Calculated properties

DFT-PBEsol predicts that an iron-on-nickel substitution in Ta2Rh5Ni (Pbam) (1-in-4 replacement) has a DOS near EF (about ±0.4 eV) of 0.653 states/eV per atom, a spin polarization near EF of -2.38 % and a highest spin moment of any atom of 2.061 μ_B.
DFT-PBEsol predicts that the (110) facet of Co2GaGe (Fm-3m) (6.1 Å thick film) has a calculated Eg of 0.00 eV.
DFT-HSE06 gives the (100) surface of HfRuNiSi2 (I-4m2) (7.6 Å film) a DOS near EF (about ±0.2 eV) of 0.377 states/eV per atom.
MVS gives neutral sulfur on the selenium site (site 2 of 3) in Ta2Mo2S5Se3 (P3m1) (supercell of 48 atoms) (remark: doubtful: the cells may differ in a second way, such as a distortion that only some of them made, so their differences needn't come from the stated change) a DOS near EF (about ±0.4 eV) of 0.322 states/eV per atom.
r2SCAN+rVV10 gives the (001) surface of Cd2SSe (Pmmn) (7.8 Å film) (remark: doubtful: it includes the strain energy of another functional's geometry) a specific surface energy of 0.70 J/m^2.
DFT-PBEsol gives ScRhCu2 (P4/mmm) a DOS near EF (about ±0.4 eV) of 0.212 states/eV per atom.
DFT-r2SCAN predicts that Y3AuZn2Ga3 (P-62m) has a volume of 20.0 Å^3/atom.
DFT-r2SCAN gives the (100) facet of Sr2Pt2In (C2/c) (19.9 Å thick film) a workfunction of 2.81 eV.
r2SCAN+D3(BJ)-ATM predicts that the (010) facet of MgZn2S2Se (Imm2) (11.8 Å thick film) has an electron affinity (EA) of 3.45 eV.
DFT-PBEsol predicts that a fluorine-on-nitrogen substitution in anti-NiAs-type niobium(III) nitride (25% F doping) has a DOS near EF (about ±0.4 eV) of 0.541 states/eV per atom.
SG4 gives ZnCdHg3S2Te3 (Pm) a volume of 29.2 Å^3/atom.
r2SCAN+SOC gives an aluminum-on-arsenic substitution in a sheet of SnAsTe3 (1-in-7 replacement) a workfunction of 4.97 eV.
DFT-PBEsol predicts that the neutral gallium vacancy in InGaAl2N4 (I-42m) (32-atom cell, μi = μi(pure element)) has a ΔEf of 7.54 eV.
rMS-RPBEl predicts that the (11-20) facet of RaAs2O6 (P-31m) (9.9 Å thick film) has an ionisation energy of 6.61 eV.
HISS predicts that the neutral aluminum vacancy (next to 6 Al, 2 Pt, 4 Rh and 2 Ru) in RuRhPtAl3 (Amm2) (supercell of 24 atoms) has a DOS near EF (about ±0.4 eV) of 0.144 states/eV per atom.
DFT-PBEsol predicts that neutral rhodium on the aluminum site in Ti2RhPtCu2Al2 (P-4m2) (32-atom cell, μi = μi(pure element)) has a ΔEf of 1.23 eV.
MACE-MPA-0 (machine-learned potential) predicts that LaCuIn (P-62m) has a volume of 23.8 Å^3/atom.
PBEsol+U gives the (11-20) facet of PdNiF6 (R-3) (4.9 Å thick film) an electron affinity (EA) of 7.13 eV.
DFT-r2SCAN predicts that Zr substituting for Nb in NbAs2 (C2/m) (1 in 16) has an a of 9.388 Å, a unit-cell edge length b of 3.418 Å, a c-axis lattice parameter of 7.875 Å, a doped-site bond distance d_avg, averaged over the 11 nearest neighbours of 2.915 Å and a per-atom volume change ΔV/V0 of 0.616 %.
DFT-PBEsol gives the (11-20) facet of Mg4Pt2PdAg (R-3m) (11.2 Å thick film) a specific surface energy of 1.22 J/m^2.
DFT-PBEsol predicts that the neutral oxygen vacancy (site 1 of 3) in Ti4O (Pmmm) (supercell of 30 atoms) (remark: doubtful: the average over energy may be far from the value at the Fermi level itself, and can even change the other way) has a DOS near EF (about ±0.4 eV) of 0.775 states/eV per atom.
DFT-PBEsol predicts that Ba2MgP2 (Cmc21) (remark: without LO-TO splitting) has a top zone-centre optical mode of 290 cm⁻¹.
r2SCAN+SOC gives neutral germanium on the scandium site in ScGe3 (Cmcm) (Ge-rich case, periodic cell with 32 atoms) (remark: doubtful: it includes the strain energy of another functional's geometry) a ΔEf of 2.77 eV.
DFT-PBEsol predicts that the (001) surface of HfCrP (Pnma) (3.7 Å film) has a DOS near EF (about ±0.2 eV) of 0.887 states/eV per atom, a spin polarization near EF of -6.33 % and a highest spin moment of any atom of 0.369 μ_B.